Computed values

monoclinic HfO2 in P2_1/c, #14, Se on the O site (Se_O), O sublattice position coordinated by 3 Hf atoms, mean separation 2.08 Å, total spin magnetization 1 μB (charge state +1), 0 μB (charge state 0) by hybrid DFT (HSE06) (remark: it has rearranged away from the named sites; one charge is never the lowest (negative U); the host also self-traps holes; such barriers missed their lab check, and real ones can be far lower) → Marcus barrier for hole capture in charge state 0 0.16 eV